First-principles data

Zr-O hydrolysis step in acidic wet etching of ZrO2 (modeled by the ZrF3-OZr(OH)3 cluster) with aqueous H3O⁺, reactants plus 3 explicit H2O, etchant conc. 1 M, hydrolysis route by ωB97M-V/SMD//B3LYP-D4 (remark: this method missed its lab check; the metal has fewer neighbors than in many solids, so may react far more easily than its film; the metal may hold too few waters; ωB97M-V's barriers on metals are below measured ones; forms with a further bridge, which can be much lower, were left out) → gas-phase electronic energy component of the Gibbs free energy of activation at 25 °C 61.1 kJ/mol, continuum solvation term of the activation Gibbs energy ΔG‡ at 25 °C 4.4 kJ/mol, ZPE part of the Gibbs barrier (25 °C) -8.0 kJ/mol, ΔH‡_thermal (25 °C, excl. ZPE) 2.0 kJ/mol, −TΔS‡ at 25 °C -7.0 kJ/mol